First-principles data

Task: estimate the rev-vdW-DF2 result for cyclo[CCHCHCHCH]* on Ru(10-15).
Answer: minimum adsorbate–surface C–Ru distance 2.02 Å, longest C–C bond in the adsorbed species 1.47 Å and C–H bond length in the adsorbate 1.09 Å